A nanosheet of GeBi2Te4 (double layer, interlayer rotation 180°, Te at the Bi top site) was studied in r²SCAN (remark: doubtful: so small a gap may close between the k-points), where its calculated band gap equals 0.09 eV.

Within LDA, a nanosheet of YCl (bilayer, parallel stacking, Cl over Y) is found to have a work function of 5.03 eV.

Within MACE-MPA-0+D3(BJ) (machine-learned potential), In2AlGaO6 (space group P-6m2) (1 + 1 superlattice) is found to have a formation energy of -2.23 eV per atom.

Pt2NiPdGe4 (space group No. 6) (m/n superlattice, m = 1, n = 1) was studied in PET-OMat-S (machine-learned potential), where its bulk modulus equals 131 GPa.